DFT results

When a neutral Cu interstitial in TiPt4Se8Te2 [P3m1] (45-atom cell) is calculated with HSE06+D3(BJ), the net spin magnetisation per cell is 0.999 μ_B and the largest on-site spin moment is 0.381 μ_B.